First-principles data

Task: estimate the r²SCAN+rVV10 result for a t-HfO₂ (101) slab in vacuum (P42/nmc, 3 cation layers) (indices for (a, b, c) = (3.6, 3.6, 5.2) Å, 4 H₂O(ads) per 45 Å² on each side) (remark: not checked against measurements; it may have no barrier to the lower form; only metastable).
Answer: avg. cation Bader charge, cation layer no. 1 from surface, avg. of both faces 2.67 e and avg. cation Bader charge, cation layer no. 2 from surface, avg. of both faces 2.68 e

Q: What does r²SCAN+rVV10 give for a cubic ZrO₂ (111) slab model (space group P-43m, 5 cation layers, no substrate) (at -6% biaxial strain, bare, held to its symmetry) (remark: not checked against measurements; keeps its phase only while its symmetry is held)?
A: The mean cation Bader charge Q_B in cation layer 1 from the positively polarised surface is 2.67 e, the mean cation Bader charge Q_B in cation layer 2 from the positively polarised surface is 2.68 e, the mean cation Bader charge Q_B in cation layer 3 from the positively polarised surface is 2.68 e, the mean cation Bader charge Q_B in cation layer 4 from the positively polarised surface is 2.68 e and the mean cation Bader charge Q_B in cation layer 5 from the positively polarised surface is 2.67 e.

Q: What does r²SCAN+rVV10 give for a free-standing (010) slab of monoclinic (P21/c) Hf₀.₅Zr₀.₅O₂ with 6 cation layers (1 NH₃ adsorbed on each side of the slab per 27 Å² cell, alternating Hf and Zr cation planes) (remark: not checked against measurements; sensitive to the arrangement of H)?
A: The avg. cation Bader charge, cation layer no. 1 from higher-vacuum-level surface is 2.62 e, the avg. cation Bader charge, cation layer no. 2 from higher-vacuum-level surface is 2.66 e, the avg. cation Bader charge, cation layer no. 3 from higher-vacuum-level surface is 2.66 e, the avg. cation Bader charge, cation layer no. 4 from higher-vacuum-level surface is 2.66 e, the avg. cation Bader charge, cation layer no. 5 from higher-vacuum-level surface is 2.66 e and the avg. cation Bader charge, cation layer no. 6 from higher-vacuum-level surface is 2.61 e.